Simulation summary

Task: estimate the r2SCAN meta-GGA result for CuAg9 (space group Cmmm, #65).
Answer: unscreened plasma frequency 8.73 eV, √⟨v_F²⟩ 13.7 ×10⁵ m/s, resistivity–mean free path product (ρλ) 9.09 ×10⁻¹⁶ Ω m², min. plasma freq. 8.59 eV, plasma frequency along the direction where it is highest 8.90 eV and resistivity–mean free path product along the best axis 8.92 ×10⁻¹⁶ Ω m²